According to ωB97X-D3(BJ), gaseous SnCl2(NMe2)⁺ (singlet, cation of: dichloro(dimethylamido)tin) has a Sn–Cl distance (center to ligand) of 2.230 angstrom, a tin–nitrogen distance of 1.913 angstrom, a Cl-Sn-Cl bond angle of 118 degrees and a θ(Cl–Sn–N) of 121 degrees.